Computed values

| Crystal | Space group | Theory | Electron band mass [m_0] |
|---|---|---|---|
| monoclinic C2H2F5N3S | P21/c, #14 | r²SCAN+rVV10 | 2.00 |
| Ba4SrS5 | Immm | r²SCAN+rVV10 | 0.45 |
| zircon GdVO4 | - | r²SCAN | 1.30 |
| trigonal PbBiIO6 | P312, #149 | r²SCAN | 0.60 |
| YSeF | P4/nmm | r²SCAN | 0.41 |
| orthorhombic cesium neodymium copper sulfide CsNd2CuS4 | Cmcm, #63 | r²SCAN+rVV10 | 0.62 |
| Zr2NiPtSn2 | Pm | r²SCAN | 0.80 |
| triclinic barium lead vanadium oxide Ba3PbV4O14 | P-1, #2 | r²SCAN | 11.00 |